DFT results

Crystal  System  Theory  Remark  Smallest bond length d(Mo–O) [Å]  max. Mo-O bond distance [Å]  Shortest Mo–Mo bond length [Å]  Length of the longest molybdenum–molybdenum bond [Å]  Mo–S bond length to the adsorbate [Å]
Mo(110) surface with a 1/2 ML (2×1) oxygen overlayer in threefold sites  surface Mo atom (bonded to 2 O and 10 Mo, and to S of the adsorbate; 1.1 Å below the adsorbate-free surface's top heavy atom) beside reacted MeSH (split into CH3S (on Mo) and H (on Mo)), coverage 0.89 × 10¹⁴ cm⁻²  r2SCAN+rVV10  other products may be lower  2.06  2.08  2.68  3.19  2.46